Computed values

With r2SCAN meta-GGA, we obtain for CdZnO2 (P3m1) (+1% uniaxial strain along [1-100]) a volume per atom of 14.1 Å³ per atom.

With revPBE0, we obtain for trigonal V2Al2BaO8 (P-3) (constrained to the BaAl2Zr2O8 lattice) a computed energy band gap of 3.42 eV.

Calculations on rhombohedral SnNBr (R-3m) with r2SCAN+D3(BJ) (remark: doubtful: the cell is unstable against strain in DFT) yield an elastic constant C11 of 93.83 GPa, an elastic constant C12 of 116.8 GPa, an elastic constant C13 of 16.68 GPa, an elastic constant C33 of 52.45 GPa and an elastic constant C44 of 5.40 GPa.

Calculations on tetragonal Zn3AuPdNi (I4/mmm) ((110) biaxial strain, ε∥ = +1.5%, ε⊥ = 0) with r2SCAN meta-GGA yield an average nearest-neighbour interatomic distance of 2.618 angstrom, a minimum first-shell distance around Zn of 2.512 angstrom and a longest Zn bond length in the first coordination shell of 3.051 angstrom.